Calculated properties

1. monoclinic NOP (#9): DFT (PBEsol) total magnetic moment per atom 0.00 μB per atom
2. tetragonal Al₅CuLi (#123): r2SCAN meta-GGA total magnetic moment per atom 0.00 μB per atom
3. tetragonal Ba₂CuO₆Tl₂ (#139): r2SCAN meta-GGA total magnetic moment per atom 0.00 μB per atom
4. trigonal MgMoZn₈ (#164): r2SCAN meta-GGA total magnetic moment per atom 0.00 μB per atom